HSE gives a N dopant on an O site (site 1 of 5) in orthorhombic O11 Sr4 Ti4 (space group Pmm2) (1 in 22) an electronic DOS in a window of about ±0.4 eV centered on the Fermi energy of 0.164 states/eV per atom, a near-EF spin polarization of 37.94 %, a net spin magnetic moment per cell of 2.942 Bohr magnetons and a largest on-site spin moment of 0.206 Bohr magnetons.

GGA-PBEsol gives tetragonal Cu1 Ni3 (space group I4/mmm) an electronic DOS in a window of about ±0.4 eV centered on the Fermi energy of 1.460 states/eV per atom, a near-EF spin polarization of -48.16 % and a largest on-site spin moment of 0.529 Bohr magnetons.

rSCAN gives an In dopant on a Sc site (next to 3 As and 2 S) in monoclinic As4 S3 Sc8 (space group C2/m) (12.5% In) an electronic DOS in a window of about ±0.4 eV centered on the Fermi energy of 0.349 states/eV per atom.

HISS gives orthorhombic Al1 Au1 Ta2 (space group Immm) an electronic DOS in a window of about ±0.4 eV centered on the Fermi energy of 0.408 states/eV per atom.

r²SCAN+SOC predicts that a neutral Au vacancy (site 5 of 5) in monoclinic Al3 Au7 La2 (space group P2/m) (24-atom cell) has an electronic DOS in a window of about ±0.4 eV centered on the Fermi energy of 0.464 states/eV per atom.

MVS predicts that a neutral Zr-on-Ru antisite in ZrRuAu2 (space group P4/mmm) (32-atom cell) (remark: doubtful) has an electronic DOS in a window of about ±0.4 eV centered on the Fermi energy of 0.401 states/eV per atom.

r²SCAN+SOC predicts that a Pb dopant on an Ag site (next to 10 Ag and 2 Sn) in tetragonal Ag8 Sn1 (space group I4/mmm) (1 in 24) has an electronic DOS in a window of about ±0.4 eV centered on the Fermi energy of 0.264 states/eV per atom.

HSE predicts that a neutral As vacancy in Y3AsTe2 (space group P-3m1) (54-atom cell) has an electronic DOS in a window of about ±0.4 eV centered on the Fermi energy of 0.424 states/eV per atom.

GGA-PBEsol gives a neutral Ti antisite on the Al site (site 2 of 2) in tetragonal Al2 Co2 Ir2 Mn1 Ti1 (space group P-4m2) (32-atom cell) an electronic DOS in a window of about ±0.4 eV centered on the Fermi energy of 0.361 states/eV per atom, a near-EF spin polarization of 36.56 %, a net spin magnetic moment per cell of 20.98 Bohr magnetons and a largest on-site spin moment of 3.138 Bohr magnetons.

GAM predicts that a neutral Ni vacancy (site 2 of 3) in orthorhombic Ni3 Pt1 (space group Cmmm) (32-atom cell) has an electronic DOS in a window of about ±0.4 eV centered on the Fermi energy of 1.425 states/eV per atom, a near-EF spin polarization of -74.78 %, a net spin magnetic moment per cell of 20.07 Bohr magnetons and a largest on-site spin moment of 0.808 Bohr magnetons.

r²SCAN predicts that In5AlN5As (space group P1) has an electronic DOS in a window of about ±0.4 eV centered on the Fermi energy of 0.062 states/eV per atom.

GGA-PBEsol predicts that a Ta dopant on an Ir site in orthorhombic Ir1 Mo1 O5 (space group Amm2) (1 in 4) (remark: doubtful) has an electronic DOS in a window of about ±0.4 eV centered on the Fermi energy of 0.345 states/eV per atom.

HSE predicts that Ge substituting for Cu (site 1 of 2) in Cu3AsS4 (space group I-42m) (1 in 12) has an electronic DOS in a window of about ±0.4 eV centered on the Fermi energy of 0.096 states/eV per atom.

HSE gives a Lu dopant on a Ti site in hexagonal TiB2 (1 in 8) an electronic DOS in a window of about ±0.4 eV centered on the Fermi energy of 0.100 states/eV per atom.

HSEsol predicts that a neutral Hf-on-Ni antisite (site 2 of 3) in CaHf2Ni9 (space group R-3m) (36-atom cell) has an electronic DOS in a window of about ±0.4 eV centered on the Fermi energy of 0.420 states/eV per atom, a near-EF spin polarization of -6.53 %, a net spin magnetic moment per cell of 6.155 Bohr magnetons and a largest on-site spin moment of 0.867 Bohr magnetons.

r²SCAN-L gives tetragonal C1 Co1 La2 Mg1 (space group P4/mmm) an electronic DOS in a window of about ±0.4 eV centered on the Fermi energy of 0.695 states/eV per atom.